First-principles data

When an O atom (bonded to 3 Ga at 1.80 to 1.92 Å) in amorphous Ga-Zn oxide (Ga:Zn = 5:1) (defect-free, quenched sample 3) is calculated with r²SCAN with semicore states (remark: such values missed their lab check; a learned potential made the glass), the quadrupole coupling C_Q of ¹⁷O is 5.44 MHz.
When an O atom (neighbours Ga at 1.88 Å (which has 4 O), In at 2.06 Å (4 O), In at 2.23 Å (6 O); 1.68 Å from the defect) at an O vacancy (charge +2; the missing O was bonded to 1 In, 1 Ga and 1 Zn; nearest metals Ga at 1.9 Å, Zn at 2.0 Å, In at 2.6 Å, Ga at 3.3 Å and Ga at 3.3 Å) in amorphous In-Ga-Zn oxide (In:Ga:Zn = 2:1:2) is calculated with HSE06 on r²SCAN geometries (remark: such values missed their lab check; a learned potential made the glass; includes a lasting rearrangement of the glass), the quadrupole coupling C_Q of ¹⁷O is 5.04 MHz and the field-gradient asymmetry η is 0.24.
We ran LAK on r²SCAN geometries on an O atom (bonded to 3 Ga at 1.80 to 2.00 Å) in a-InGaO (In:Ga = 1:5) (defect-free, quenched sample 7) (remark: such values missed their lab check; a learned potential made the glass) and found that its quadrupole coupling C_Q of ¹⁷O is 4.92 MHz.
We ran r2SCAN on an O atom (bonded to 1 Ga and 2 Zn; 3.49 Å from the defect) at an O vacancy (charge 0; the missing O was bonded to 4 Zn; nearest metals Zn at 1.8 Å, Zn at 1.8 Å, Zn at 1.9 Å, Zn at 3.0 Å and Ga at 3.3 Å) in a-GaZnO (Ga:Zn = 1:1) (remark: such values missed their lab check; a learned potential made the glass) and found that its quadrupole coupling C_Q of ¹⁷O is 3.99 MHz and its field-gradient asymmetry η is 0.49.
When an O atom (bonded to 1 Ga and 2 Zn; 2.85 Å from the defect) at interstitial H (charge -1; as a hydroxyl; nearest metals Ga at 2.3 Å, Zn at 2.4 Å, Ga at 2.6 Å, Ga at 2.7 Å and Zn at 2.8 Å) in a-GaZnO (Ga:Zn = 1:2) is calculated with LAK on r²SCAN geometries (remark: such values missed their lab check; a learned potential made the glass; it may ionize in a larger cell; metals trap two of the electrons, and in HSE06 such forms are almost never as stable as charge +1), the quadrupole coupling C_Q of ¹⁷O is 4.12 MHz.
When an O atom (bonded to 3 In and 1 Ga at 1.91 to 2.21 Å) in a-InGaO (In:Ga = 1:2) (defect-free, quenched sample 5) is calculated with r²SCAN with semicore states (remark: such values missed their lab check; a learned potential made the glass), the quadrupole coupling C_Q of ¹⁷O is 1.39 MHz.
We ran LAK on r²SCAN geometries on an O atom (bonded to 2 In and 1 Ga; 3.31 Å from the defect) at an O vacancy with one H 3.2 Å away (charge -1; as H on metal; the missing O was bonded to 4 In; the metals nearest to the vacant site are In at 1.8 Å, In at 1.8 Å, In at 2.4 Å, In at 3.8 Å and In at 3.8 Å) in a-InGaO (In:Ga = 3:1) (remark: such values missed their lab check; a learned potential made the glass; metals trap two of the electrons, and in HSE06 such forms are almost never as stable as charge +1) and found that its quadrupole coupling C_Q of ¹⁷O is 5.01 MHz.
We ran r2SCAN on an O atom (bonded to 2 Ga and 1 Zn; 3.78 Å from the defect) at interstitial H (charge -1; as a hydroxyl; nearest metals Zn at 2.3 Å, Ga at 2.6 Å, In at 2.7 Å, In at 2.7 Å and In at 2.8 Å) in amorphous oxide with a metal composition of In:Ga:Zn = 1:2:1 (remark: such values missed their lab check; a learned potential made the glass; metals trap two of the electrons, and in HSE06 such forms are almost never as stable as charge +1; includes a lasting rearrangement of the glass) and found that its quadrupole coupling C_Q of ¹⁷O is 6.13 MHz and its field-gradient asymmetry η is 0.51.
We ran HSE06 on r²SCAN geometries on an O atom (bonded to 4 In; 3.65 Å from the defect) at interstitial H (charge +1; as a hydroxyl; nearest metals Zn at 2.6 Å, In at 2.7 Å, In at 3.0 Å, In at 3.0 Å and In at 3.0 Å) in amorphous oxide with a metal composition of In:Ga:Zn = 2:1:1 (remark: such values missed their lab check; a learned potential made the glass; includes a lasting rearrangement of the glass) and found that its quadrupole coupling C_Q of ¹⁷O is -2.52 MHz.
When an O atom (bonded to 4 In; 2.71 Å from the defect) at an O vacancy holding two H (charge 0; as two H on metals; the missing O was bonded to 4 In; nearest metals In at 2.1 Å, In at 2.3 Å, In at 2.4 Å, In at 2.8 Å and Zn at 3.7 Å) in a-InZnO (In:Zn = 2:1) is calculated with r2SCAN (remark: such values missed their lab check; a learned potential made the glass), the quadrupole coupling C_Q of ¹⁷O is -2.09 MHz and the field-gradient asymmetry η is 0.41.
We ran HSE06 on r²SCAN geometries on an O atom (bonded to 1 Ga and 3 Zn; 3.09 Å from the defect) (the lower in coupling of 2 such) at an O vacancy (charge 0; the missing O was bonded to 1 Ga and 3 Zn; nearest metals Zn at 1.4 Å, Ga at 1.6 Å, Zn at 2.4 Å, Zn at 2.6 Å and Zn at 3.3 Å) in amorphous In-Ga-Zn oxide (In:Ga:Zn = 1:3:6) (remark: such values missed their lab check; a learned potential made the glass; includes a lasting rearrangement of the glass) and found that its quadrupole coupling C_Q of ¹⁷O is -2.00 MHz.
We ran LAK on r²SCAN geometries on an O atom (bonded to 4 In; 3.77 Å from the defect) at interstitial H (charge +1; as a hydroxyl; nearest metals In at 2.4 Å, In at 2.4 Å, In at 2.5 Å, In at 2.7 Å and In at 3.5 Å) in amorphous-phase In₂O₃ (remark: such values missed their lab check; a learned potential made the glass; the structure isn't a minimum in HSE06) and found that its quadrupole coupling C_Q of ¹⁷O is -0.95 MHz.